formula & space group & case & functional & remark & result \\
\hline
NiAs-type TiSe & - & Sb$_\text{Ti}$, 1 in 18 & HSE & - & substitution energy 4.43 eV \\
BaPtIn$_{3}$ & P4/nmm & (100) facet, 4.8 Å film & vdW-DF3-opt1 & - & work function 3.28 eV \\
Hf$_{2}$Au$_{3}$ & P4/nmm & (001) facet, 14.9 Å film & MACE-MPA-0 (machine-learned potential) & - & surface energy 2.20 J/m2 \\
NaLi$_{4}$NBr$_{2}$ & R$\bar{3}$m & (11$\bar{2}$0) facet, 3.8 Å film & r²SCAN & - & calculated band gap 1.46 eV \\
FrAsSe3 & P21 & neutral Se-on-As antisite, 30-atom cell, from the pure elements & GGA-PBEsol & - & formation energy 0.88 eV \\
ordered CaMg$_{1.5}$Zn$_{0.5}$ & P6$_{3}$/mmc & (10$\bar{1}$0) facet, 15.9 Å film & LDA & doubtful: it includes the strain energy of another functional's geometry & surface energy 0.77 J/m2 \\
Sc5Pd4Zn & P4/mmm & (110) surface, 4.6 Å film & PET-OMat-S (machine-learned potential) & - & surface energy 1.12 J/m2 \\
Ge2SbS3 & P-1 & neutral Ge vacancy (3-fold site), 36-atom cell & LDA & - & density of states within about 0.4 eV of the Fermi level 0.238 states/eV per atom \\
HfRuPtSi$_{2}$ & I$\bar{4}$m2 & Co$_\text{Pt}$, 1 in 5 & r²SCAN & - & density of states within about 0.4 eV of the Fermi level 0.350 states/eV per atom \\
L12 Pd$_{3}$Sn & - & Pt$_\text{Pd}$, 1 in 24 & LDA & doubtful: it includes the strain energy of another functional's geometry & substitution energy 0.10 eV \\
Ta$_{5}$Ru & P4/mmm & Ag$_\text{Ru}$, 1 in 4 & r²SCAN & - & density of states within about 0.4 eV of the Fermi level 0.806 states/eV per atom \\
Zr$_{2}$PS$_{2}$ & R$\bar{3}$m & Cl$_\text{S}$, 1 in 14 & r²SCAN+D3(BJ) & - & density of states within about 0.4 eV of the Fermi level 0.325 states/eV per atom \\
stillwellite-type PbBPO$_{5}$ & - & neutral V$_\text{O}$ (next to 1 P), 24-atom cell, from the pure elements & GGA-PBEsol & - & formation energy 4.03 eV \\
TlGeVCl$_{6}$ & P312 & neutral Vac$_\text{Cl}$, 27-atom cell & r²SCAN & - & mean outward shift of the defect site's first shell of neighbours 0.107 Å; largest shift of a host atom 0.421 Å \\
ScAuAg & I4mm & (110) surface, 7.4 Å film & GGA-PBEsol & - & density of states within about 0.2 eV of the Fermi level 0.719 states/eV per atom \\
RhAg8 & I4/mmm & - & r²SCAN & - & volume 16.9 Å³/atom \\